Q: What does r2SCAN give for an O atom (bonded to 2 In and 1 Ga; 3.64 Å from the defect) at an O vacancy holding two H (charge +2; as one H on metal and a hydroxyl; the missing O was bonded to 1 Ga and 2 Zn; nearest metals Ga at 1.8 Å, Zn at 2.5 Å, Zn at 2.8 Å, In at 3.1 Å and Ga at 3.7 Å) in InGaZnO$_4$ in a low-density amorphous state at 4.75 g/cm³ (remark: such values missed their lab check; a learned potential made the glass; the sign means little, as η is near 1)?
A: The quadrupole coupling C_Q of ¹⁷O is -3.56 MHz and the field-gradient asymmetry η is 0.92.